Computed values

CaBiO₂Br (space group Cmcm, #63) | hybrid DFT (HSE06) | calculated VBM–CBM gap: 4.36 eV
HgInTeCl₃ (space group P2₁/m, #11) | optB86b-vdW | magnetization M: 0.00 μB/atom
Ta₂RuB₂ (space group P4/mbm, #127) | DFT (r2SCAN) | volume per atom: 11.8 A^3/atom
Ga₃Ge₄P₃ (space group Imm2, #44) | an optimally tuned hybrid (PBE-based) | tuned short-range exact-exchange mixing parameter: 24.2 % | Wannier function spread (tuning orbital): 4.11 Å²
ReAg₃P₂ (space group P6̄m2, #187) | DFT (PBEsol) | mass density: 9.61 g/cc | DOS at E_F: 0.38 per eV per atom
Ca2TaN3 (space group C2/m), gap: HSE06, wavelength: 589, thickness: 500 | r2SCAN with independent particles and HSE06's gap, at 589 nm | n at 589 nm (for ħω < direct E_g): 3.06 | optical birefringence at λ = 589 nm (provided ħω is below the direct bandgap): 0.126
AuAlSiSe₄ (space group I4̄, #82) | at 0 K, r2SCAN | maximum clamped Pockels coefficient r^S: 9.09 pm/V | clamped (n³r)_max: 167.1 pm/V | largest clamped electro-optic figure of merit n³r/ε with ε along the field: 12.53 pm/V
NiAs-type titanium monoselenide (space group P6₃/mmc, #194) | r2SCAN, for the best-conducting or the mean polarisation | E_pl of the lowest plasmon mode (best-conducting or average polarization): 20.43 eV
NaVMoO₆ (space group P1̄, #2) | DFT (r2SCAN) | enthalpy of formation: -2.33 eV per atom
RhIrP (space group Pnma, #62) | DFT (r2SCAN) | mass density: 13.30 g/cc | formation energy ΔE_cp relative to the most competing phases: 172 meV per atom | E_coh per atom: 5.81 eV per atom | DOS at E_F: 0.71 per eV per atom
KNaTeS2 (space group Pmn21) | DFT (r2SCAN) | calculated VBM–CBM gap: 1.10 eV
Sr19Sn5Te24 (space group Pm) | r2SCAN+rVV10 | enthalpy of formation: -1.66 eV per atom
Lu₂WMoN₆ (space group Pc, #7) | r2SCAN+rVV10 (remark: without LO-TO splitting) | highest optical phonon frequency at Γ: 947 cm^-1
Y₃Ge₃Si₂ (space group P6̄2m, #189) | DFT (r2SCAN) | calculated VBM–CBM gap: 0.00 eV
Ti₂O₃F₂·4H₂O (space group C2/m, #12) | r2SCAN+rVV10 | mass density: 2.65 g/cc | E_coh per atom: 4.58 eV per atom
Na₄Al₃Ti₃O₁₂Cl (space group P4̄3n, #218) | DFT (r2SCAN) | max. k_t²: 0.6 % | piezoelectric charge coefficient d_33 along the direction of its maximum: 3.0 pC/N | highest longitudinal piezoelectric stress constant: 0.15 C/m² | maximum effective transverse piezoelectric coefficient e31,f: 0.13 C/m² | maximum longitudinal piezoelectric voltage coefficient: 61.3 mV m/N | (e31,f²/ε)_max: 0.4 GPa